1. hydrogen interstitial defect in a-In-Ga-O, In/Ga = 2/1, sample #8 (180 atoms), Fermi level at the CBM, relative to ½H2: r2SCAN meta-GGA (remark: a learned potential made the glass; not checked against measurements; the trap may ionise in a larger cell; includes a lasting rearrangement of the glass) formation energy at the energetically preferred site for a hydroxyl beside a pair of trapped electrons, net charge -1 0.61 eV
2. an O vacancy in amorphous Ga-Zn oxide (Ga:Zn = 2:1), 168-atom sample no. 5, Fermi level at the conduction band minimum, against ½O2: DD-PBE0 (remark: a learned potential made the glass; not checked against measurements) formation energy E^f[X^q] of the lowest-energy site, q = +2 4.57 eV
3. oxygen vacancy in 1:1:4 amorphous In-Ga-Zn oxide (In:Ga:Zn cation ratio), sample #2 (156 atoms), Fermi level at the CBM, relative to ½O2: HSE06 hybrid DFT (remark: a learned potential made the glass; not checked against measurements; corrected for the glass's own relaxation) formation energy E^f[X^q] of the lowest-energy site, q = +2 1.96 eV
4. O vacancy in a-Ga2O3, sample #7 (180 atoms), Fermi level at the CBM, relative to ½O2: HISS (remark: a learned potential made the glass; not checked against measurements) formation energy E^f[X^q] of the lowest-energy site, q = +2 4.49 eV
5. hydrogen interstitial defect in a-In-Zn-O, In/Zn = 1/5, sample #1 (150 atoms), Fermi level at the CBM, relative to ½H2: r2SCAN meta-GGA (remark: a learned potential made the glass; not checked against measurements; the trap may ionise in a larger cell) formation energy at the energetically preferred site for a hydroxyl beside a pair of trapped electrons, net charge -1 0.42 eV
6. O vacancy in a-InGaZnO4, sample #6 (168 atoms), Fermi level at the CBM, relative to ½O2: HSE06 hybrid DFT (remark: a learned potential made the glass; not checked against measurements) formation energy E^f[X^q] of the lowest-energy site, q = +2 2.23 eV, formation energy E^f[X^q] of the lowest-energy site, q = 0 2.73 eV
7. hydrogen interstitial defect in a-In-Ga-O, In/Ga = 1/1, sample #2 (180 atoms), Fermi level at the CBM, relative to ½H2: HSE06 hybrid DFT (remark: a learned potential made the glass; not checked against measurements) formation energy E^f[X^q] of the lowest-energy site, q = +1 -1.12 eV, minimum E_form over sites (q = -1, non-hydride structures omitted at q = -1) 1.02 eV
8. H_i defect in amorphous In-Ga-Zn oxide, cation ratio In:Ga:Zn = 3:1:1, sample #2 (168 atoms), Fermi level at the CBM, relative to ½H2: r2SCAN meta-GGA (remark: a learned potential made the glass; not checked against measurements; the trap may ionise in a larger cell) formation energy at the energetically preferred site for a hydroxyl beside a pair of trapped electrons, net charge -1 0.50 eV